Crystal  Symmetry  System  Functional  Remark  Result
cubic In2O3  -  Mo substituting for In neighboring an O interstitial, energetically preferred configuration in each charge state  DD-r2SCAN  not checked against measurements  (+3/+1) charge transition level above the VBM 1.51 eV; pressure dependence of the (+3/+1) level above E_V, d(E_T − E_V)/dP -15 meV/GPa; pressure coefficient of E_C − ε(+3/+1) 50 meV/GPa
a shorted capacitor of wurtzite Al0.67Sc0.33N (0001) between Pt(111) electrodes  -  8 cation planes thick, ordered alloy with zigzag chains of the rarer cation, fcc Pt strained to fit the film, abrupt single-domain model, with Ti in place of the metal of the electrode's first plane at its top interface  PBEsol with a finer k-mesh on r2SCAN+rVV10 geometries  not checked against measurements; an electrode reconstructed  energy of the up-polarized state relative to the down-polarized state 2.93 J/m2
Si-Si cleavage reaction between F⁻(aq) and the SiF3-SiH2SiH3 cluster model of silicon  -  3 additional explicit H₂O, etchant at 1 mol L⁻¹, associative reaction path  LC-ωPBE-D3(BJ)/SMD//B3LYP-D4  this method missed its lab check; the change with temperature is unreliable  log10 of the Eyring rate constant per bond (s⁻¹) at 80 °C and 1 M etchant -0.4
HfO2(001) (monoclinic, hydroxylated, bridging OH at 7.6 nm⁻²)  -  Cl atom (in Cl4Ta; bonded to Ta; accepting an H bond from O) of the adsorbed product of the step O-H* + TaCl5 → O-TaCl4* + HCl, θ = 0.95 nm⁻²  PBEsol ΔSCF on r2SCAN+rVV10 geometries  not checked against measurements; the product may have lower forms  Cl 2p3/2 chemical shift referenced to gas-phase TaCl5, mean of 5 Cl bonded to Ta -2.74 eV
orthorhombic TiSi  Pnma, #62  vacancy-mediated migration of Ir, Si-site substitution plus Si vacancy, b < c < a cell convention  RPBE on r2SCAN geometries  not checked against measurements; an upper bound; activation energies built on it missed their lab check  activation energy for migration in the [010] direction 2.78 eV; E_m (3D), upper bound 3.01 eV; energy of the highest solute–vacancy exchange transition state above the lowest-energy solute–vacancy pair 2.74 eV
the gas-phase protolysis Co(CH2CHCH2)(CO)3 + (CH3)2NNH2 → Co(CH3N(CH3)NH)(CO)3 + CH3CHCH2  -  -  transition-state theory with Eckart tunneling on r2SCAN-D4//ωB97X-D3(BJ)  the same calculation in ωB97M-V missed its lab check on rates  decadic logarithm of the reaction rate constant in cm³ per molecule per second at 100 °C in the high-pressure limit -26.0; decadic logarithm of the reaction rate constant in cm³ per molecule per second at 200 °C in the high-pressure limit -24.0; decadic logarithm of the reaction rate constant in cm³ per molecule per second at 300 °C in the high-pressure limit -22.6; decadic logarithm of the reaction rate constant in cm³ per molecule per second at 400 °C in the high-pressure limit -21.6
a single Sn adatom at a B step (with a triangular microfacet) of Zn(0001)  -  -  transition-state theory on RPBE with r2SCAN+rVV10's prefactor  the same calculation in r2SCAN+rVV10 missed its lab check on barriers  edge-diffusion jump rate per path along the base of the step at 25 °C 2e+09 s⁻¹; edge-diffusion jump rate per path along the base of the step at 100 °C 7.3e+09 s⁻¹; edge-diffusion jump rate per path along the base of the step at 250 °C 3.3e+10 s⁻¹
K/Ta co-substituted Sr5Ti4O13 (Ruddlesden-Popper phase, 2 K replacing Sr and 2 Ta replacing Ti in 2 f.u.)  -  lowest-energy arrangement found, stress-free relaxation, SG C2, a ≤ b per the ideal Ruddlesden-Popper cell, single domain at 0 K with strain fixed  r2SCAN+rVV10 with PBEsol's Born charges and ε∞  this method missed its lab check; functionals disagree over twofold along one direction; the cell is polar, so this may be a frozen ferroelectric's response  smallest principal static dielectric constant ε_s,min 24.7; intermediate principal static dielectric constant 199; largest principal static dielectric constant 205
unfunctionalized MgO(100)  -  ordered monolayer of the alcohol C12H26O (R-OH → RO* + H*, R = dodecyl, H* on a surface anion), 3.25 molecules per square nanometre, with 2 in the computational cell  r2SCAN+rVV10 on rev-vdW-DF2 geometries  this kind of calculation missed its lab check; such changes were mostly too negative; protons moved, so the layer isn't quite the equation's product  change in work function after coating, taken as the vacuum-level step with band bending neglected 0.08 eV
Ga-Zn-O in the amorphous phase (Ga:Zn at. ratio 5:1)  -  O atom (bonded to 3 Ga; 2.61 Å from the defect) at an O vacancy (charge +2; the missing O was bonded to 2 Ga and 1 Zn; nearest metals Ga at 2.1 Å, Ga at 2.5 Å, Zn at 2.6 Å, Ga at 2.9 Å and Ga at 3.3 Å)  HSE06 on r2SCAN geometries  such values missed their lab check; a learned potential made the glass; includes a lasting rearrangement of the glass  ¹⁷O C_Q -4.76 MHz
restructured clean β-Si3N4(0001) after a surface chlorine uptake of 9.3 atoms nm⁻²  -  in-plane supercell area: 1.50 nm2  r2SCAN+rVV10  a rebuilt layer, which a real surface needn't reach  highest occupied energy level in the top half of the slab with respect to vacuum -6.78 eV; lowest unoccupied state in the upper half of the slab, referenced to the vacuum level -3.12 eV
Ru-substituted 2H-MoS2 (P63/mmc, 4.17% of Mo replaced, N_Ru = 7.7×10²⁰ cm⁻³)  -  bulk, supercell with neutral dopants, fixed undoped r2SCAN+rVV10 lattice, Wyckoff site symmetry mm2, spin-orbit coupling omitted  TASK on r2SCAN+rVV10 geometries  not checked against measurements; another form is close in energy, and other methods may prefer it; the valence band edge is ill-defined  computed ε̄ − E_V of the second-lowest in-gap impurity band 1.06 eV; computed bottom of the second-lowest impurity band in the gap above the valence band edge 0.82 eV; computed E_top of the second-lowest in-gap impurity band − E_VBM 1.24 eV; electron occupancy of the next-to-lowest impurity band in the gap 0.0 %; fraction of the second-lowest impurity band in the gap localized on Ru 23 %; share of the second-lowest impurity band in the gap residing on Ru's neighboring atoms 14 %
reaction Co(EtCp)2* → Co(EtCp)* + (EtCp)* on Co(0001)  -  -  optB88-vdW//rev-vdW-DF2  the same calculation in rev-vdW-DF2 missed its lab check; the path may rise further; only an estimate, as no saddle converged  barrier height from the adsorbed reactant to the transition state 1.51 eV; TS energy vs. gas-phase reactant -0.32 eV
HfS2 (P-3m1) with P on 1.04% of the S sites (3.1×10²⁰ cm⁻³)  -  bulk layered structure, periodically repeated neutral impurities, r2SCAN+rVV10 lattice of the pure host, spin-orbit coupling not included  TASK on r2SCAN+rVV10 geometries  not checked against measurements  energy shift on doping of the lowest component of the split valence band maximum in the minority-spin channel -0.162 eV; minority-spin spectral weight of the lowest level of the split valence band edge 10 %; ΔE on doping, 2nd-lowest split VBM level (minority spin) -0.119 eV; spectral weight of the second-lowest VBM-derived level (minority spin) 16 %; minority-spin ΔE of the third-lowest split VBM level relative to the undoped VBM 0.003 eV; minority-spin spectral-weight fraction of the third-lowest VBM-derived level 59 %
Ru(0001), with a quarter layer of O in hcp hollows (2×2)  -  Ru atom (in C6H8Ru; bonded to 4 C, and to O and 3 Ru of the surface) of reacted (benzene)(1,3-cyclohexadiene)ruthenium (split into C6H8Ru (on O and Ru) and C6H6 (with no bond to the surface)), coverage 0.99 per nm²  r2SCAN on r2SCAN+rVV10 geometries  other products may be lower  ground-state partial charge on Ru from Bader analysis 0.50 e; atoms-in-molecules (AIM) charge on Ru with the core vacancy present and its charge counted 0.18 e; adsorbate Bader electron gain in the core-hole state (overstates charge transfer) 1.04
MgZnO2  Pmc21  Cu on Zn's site, an ordered alloy  HSE06 hybrid DFT  this method missed its lab check on levels  ZPL energy for electron capture by the +1 charge state 3.24 eV; reorganization energy for electron capture by the q = +1 defect 0.89 eV; mean phonon energy E_ph for capture of an electron by the +1 charge state 73 meV; Huang–Rhys factor S (lower bound, electron capture, q = +1) 12.2; configuration-coordinate crossing-point barrier for electron capture by the +1 charge state 1.54 eV; emission peak energy for radiative electron capture in charge state +1 2.35 eV